crystal & space group & case & theory & remark & ΔE_sub [eV] \\
\hline
Bi3Pd3Sb & R-3 & Au_Bi, site fraction 1/12 & DFT (r2SCAN) & doubtful: it includes the strain energy of another functional's geometry & 0.37 \\
AlV3 & P4/mmm & Cr_V (9-fold site), site fraction 1/24 & hybrid DFT (HSE06) & - & 1.55 \\
Al2MgSe4 & - & Ge_Al in a sheet, site fraction 1/8 & DFT (LDA) & doubtful: it includes the strain energy of another functional's geometry & 2.19 \\
MgIn2Se4 (magnesium indium selenide) & I-4 & Te_Se, site fraction 1/20 & LAK & doubtful: it includes the strain energy of another functional's geometry & 0.64 \\
Sn3Ir2Ti3 & P-62m & Zr_Ti, site fraction 1/9 & rev-vdW-DF2 & doubtful: it includes the strain energy of another functional's geometry & -0.20 \\
Ga4NAs2Sb & I-4 & O_N, site fraction 1/4 & hybrid DFT (HSE06) & doubtful: it includes the strain energy of another functional's geometry & -1.40 \\
Nb4AlSiC2 & P-6m2 & In substituting for Si, 1 in 4 & BEEF-vdW & doubtful: it includes the strain energy of another functional's geometry & 1.36 \\
Si3C2Sn & P3m1 & P_C (site 2 of 4), site fraction 1/12 & DFT (PBEsol) & - & -1.35 \\
TiMoAuAl & Pmmm & Hf substituting for Ti, 1 in 8 & PET-OMat-S (machine-learned potential) & - & 0.23 \\
SnInMg14 & P4/mmm & Cd_Mg (site 2 of 5), site fraction 1/28 & hybrid DFT (HSE06) & - & -0.29 \\
PdTiTe4 & P-3m1 & Pb_Ti, site fraction 1/4 & r2SCAN+rVV10 & - & 2.07 \\
B2 PdAl & Pm-3m & Pt substituting for Pd, 1 in 16 & hybrid DFT (HSE06) & - & -0.22 \\